DFT results

compound & space group & case & theory & remark & (0/+) CTL above the VBM [eV] & (0/+) CTL below the CBM [eV] \\
\hline
SrCuScSe3 & P2_1/m, monoclinic & Pr_Sr & r²SCAN with HSE06 band edges & 4f levels left out & 1.27 & 0.03 \\